DFT results

Crystal & System & Theory & Remark & Result \\
\hline
ligand-dissociation step Cu(cyclo[CH2CH2CHCHCH2CHCHCH])* ⟶ Cu* + cyclo[CH2CH2CHCHCH2CHCHCH]* at the Cu(111) surface & - & rev-vdW-DF2 & this method missed its lab check; DFT didn't follow the whole path & activation barrier from the adsorbed reactant 0.72 eV \\
reaction MoO(Cp)* → MoO* + (Cp)* on Mo(110) & - & RPBE//rev-vdW-DF2 & - & activation barrier from the adsorbed reactant 0.95 eV \\
cleavage of chlorine from surface-bound SiClF, with SiF and Cl both staying adsorbed, on Mo3Si(110) terminated by silicon & - & optB88-vdW//rev-vdW-DF2 & the same calculation in rev-vdW-DF2 missed its lab check & activation barrier from the adsorbed reactant 0.46 eV \\
reaction Ru(C2H5)Cp(CO)2* → RuCp(CO)2* + C2H5* on Ru(0001) precovered with 1.3 (Cp) per nm² & in-plane cell area 1.59 nm² & optB88-vdW//rev-vdW-DF2 & the same calculation in rev-vdW-DF2 missed its lab check on clean surfaces' barriers & activation barrier from the adsorbed reactant 0.50 eV; energy of the transition state relative to the gas-phase reactant -2.20 eV; energy of the transition state less that on the clean surface, both relative to the gas -0.04 eV \\
NiI* + * → Ni* + I* on Si-terminated NiSi2(111), with * a surface site & - & r2SCAN+rVV10//rev-vdW-DF2 & the same calculation in rev-vdW-DF2 missed its lab check & activation barrier from the adsorbed reactant 0.59 eV \\
reaction ScHCp2* → ScCp2* + H* on Al/Sc-terminated Al3Sc(111) & - & optB88-vdW//rev-vdW-DF2 & the same calculation in rev-vdW-DF2 missed its lab check & activation barrier from the adsorbed reactant 0.19 eV \\
dissociation of SiCl2I2* into SiCl2I* and I* on the Si-terminated TiSi(210) surface (lattice parameters b < c < a) & - & optB88-vdW//rev-vdW-DF2 & the same calculation in rev-vdW-DF2 missed its lab check; an adsorbate has partly split; the barrier may be too low, as DFT didn't follow the whole path; it probably has a faster way to split & activation barrier from the adsorbed reactant 0.01 eV \\
the reaction Ti(NH3)F3* → Ti(NH3)F2* + F* on N/Ti-terminated TiN(100) & - & RPBE//rev-vdW-DF2 & - & activation barrier from the adsorbed reactant 0.96 eV \\
reaction Rh(EtCp)(chd)* → Rh(EtCp)* + chd* on Rh(211) & chd: 1,3-cyclohexadiene & RPBE//rev-vdW-DF2 & DFT didn't follow the whole path & activation barrier from the adsorbed reactant 0.04 eV; energy of the transition state relative to the gas-phase reactant -0.41 eV \\
CH3N* → CH3* + N* on the Si-terminated C54-TiSi2(111) surface & - & optB88-vdW//rev-vdW-DF2 & the same calculation in rev-vdW-DF2 missed its lab check & activation barrier from the adsorbed reactant 1.53 eV \\
Ti(C2H5)Br3(ads) → TiBr3(ads) + C2H5(ads) on Al3Ti(110) with Al termination & - & rev-vdW-DF2 & this method missed its lab check & activation barrier from the adsorbed reactant 0.55 eV \\
dissociation step *CHCCHCHC → *CCHCHC + *CH on the (0001) facet of Co & - & r2SCAN+rVV10//rev-vdW-DF2 & the same calculation in rev-vdW-DF2 missed its lab check; its magnetic state may differ from rev-vdW-DF2's & activation barrier from the adsorbed reactant 1.39 eV \\